{"compound": "NiCl2(10-14)", "system": "reaction Ni(CO)2* + 2 Cl* → Ni vacancy + NiCl2(CO)2(g) at a top Ni atom (originally bonded to 5 Cl), 1.44 nm² cell", "method": "r2SCAN+rVV10", "remark": "not checked against measurements", "desorption energy (E_des) of the etch product [eV]": 2.03}
{"compound": "(010) surface of YF3", "system": "reaction Y(OCH3)3* → Y vacancy + Y(OCH3)3(g) at a top Y atom (originally bonded to 8 F), 1.66 nm² cell", "method": "ωB97M-V//r2SCAN+rVV10", "remark": "not checked against measurements; a state may be metastable", "desorption energy (E_des) of the etch product [eV]": 6.52}
{"compound": "amorphous Al2O3 with 7.2×10¹⁴ F atoms/cm²", "system": "reaction AlI2* + F* → Al vacancy + AlFI2(g) at a top Al atom (originally bonded to 2 O and 2 F), 1.11 nm² cell", "method": "r2SCAN+rVV10", "remark": "not checked against measurements; a state may be metastable; one patch of a glass that a learned potential made; the surface is metastable, as it has a lower form", "desorption energy (E_des) of the etch product [eV]": 3.06}
{"compound": "GaF3(01-12) at its fivefold site", "system": "reaction Ga(py)2* + 3 F* → Ga vacancy + GaF3(py)2(g) (py = pyridine) at a top Ga atom (originally bonded to 5 F), 2.01 nm² cell", "method": "HSE06-D3(BJ)//r2SCAN+rVV10", "remark": "not checked against measurements; a state may be metastable", "desorption energy (E_des) of the etch product [eV]": 3.56}
{"compound": "fluorinated m-ZrO2(-111), F areal density 18.0 × 10¹⁴ cm⁻²", "system": "reaction Zr(C2H5)* + 3 F* → Zr vacancy + ZrF3(C2H5)(g) at a top Zr atom (originally bonded to already come out onto the surface, 6.4 Å from its site, and has 6 F), in a rebuilt form of the surface, 1.33 nm² cell", "method": "ωB97M-V//r2SCAN+rVV10", "remark": "not checked against measurements; includes a rearrangement of the surface; the surface has many rebuilt forms, and lower ones may exist; the surface is metastable, as it has a lower form", "desorption energy (E_des) of the etch product [eV]": 2.68}
{"compound": "amorphous HfO2 with 6.7 F per nm²", "system": "reaction Hf(hfac)4* → Hf vacancy + Hf(hfac)4(g) at a top Hf atom (originally bonded to 5 F and 1 O), 1.19 nm² cell", "method": "RPBE//r2SCAN+rVV10", "remark": "not checked against measurements; a state may be metastable; crowded by its periodic images; one patch of a glass that a learned potential made; the surface is metastable, as it has a lower form", "desorption energy (E_des) of the etch product [eV]": -3.74}
{"compound": "fluorine-passivated β-Ga2O3(010) with 11.6 fluorine atoms per nm²", "system": "reaction Ga(hfac)* + 2 F* → Ga vacancy + GaF2(hfac)(g) at a top Ga atom (originally bonded to 3 F and 2 O), 1.37 nm² cell", "method": "RPBE//r2SCAN+rVV10", "remark": "not checked against measurements; a state may be metastable; the surface is metastable, as it has a lower form", "desorption energy (E_des) of the etch product [eV]": 1.20}
{"compound": "(10-14) surface of FeCl2", "system": "reaction Fe(CO)* + 2 Cl* → Fe vacancy + FeCl2(CO)(g) at a top Fe atom (originally bonded to 5 Cl), 1.50 nm² cell", "method": "r2SCAN+rVV10", "remark": "not checked against measurements; another spin state is close in energy; includes a rearrangement of the surface; the vacancy's form may be peculiar to r2SCAN+rVV10", "desorption energy (E_des) of the etch product [eV]": 2.07}
{"compound": "(100) surface of HfF4", "system": "reaction Hf(hfac)* + 3 F* → Hf vacancy + HfF3(hfac)(g) at a top Hf atom (originally bonded to 6 F), 1.52 nm² cell", "method": "HSE06-D3(BJ)//r2SCAN+rVV10", "remark": "not checked against measurements", "desorption energy (E_des) of the etch product [eV]": 3.79}
{"compound": "(100) surface of HfF4", "system": "reaction HfI3* + F* → Hf vacancy + HfFI3(g) at a top Hf atom (originally bonded to 6 F), 1.52 nm² cell", "method": "RPBE//r2SCAN+rVV10", "remark": "not checked against measurements", "desorption energy (E_des) of the etch product [eV]": -0.99}
{"compound": "α-phase AlF3(11-20)", "system": "reaction AlCl* + 2 F* → Al vacancy + AlF2Cl(g) at a top Al atom (originally bonded to 5 F), 1.39 nm² cell", "method": "ωB97M-V//r2SCAN+rVV10", "remark": "not checked against measurements", "desorption energy (E_des) of the etch product [eV]": 4.03}
{"compound": "fluorinated m-HfO2(-111), F areal density 18.3 × 10¹⁴ cm⁻²", "system": "reaction Hf(OCH3)4* → Hf vacancy + Hf(OCH3)4(g) at a top Hf atom (originally bonded to already come out onto the surface, 6.3 Å from its site, and has 6 F), in a rebuilt form of the surface, 1.31 nm² cell", "method": "ωB97M-V//r2SCAN+rVV10", "remark": "not checked against measurements; includes a rearrangement of the surface; the surface has many rebuilt forms, and lower ones may exist; the surface is metastable, as it has a lower form", "desorption energy (E_des) of the etch product [eV]": 4.19}